Computed values

According to PBEsol ΔSCF on r²SCAN+rVV10 geometries, a C atom (in C2H5Zn; bonded to 2 H, C and Zn) of reacted ZnEt2 (split into C2H5Zn (on Al) and C2H5 (on Al)) on bare Al(111) surface (adsorption density 0.91 nm⁻²) (remark: not checked against measurements; other products may be lower) has a core-level C 1s binding-energy shift (relative to C bonded to 2 H, C and Zn in gaseous ZnEt2, after adding the adsorbate-free surface's work function) of -2.00 eV. According to PBEsol at r²SCAN's lattice, interstitial C in beta-Si3N4 (space group P63/m) (charge +3, Cs symmetry) has an average distance between the defect C atom and 3 neighboring N atoms of 1.431 Å.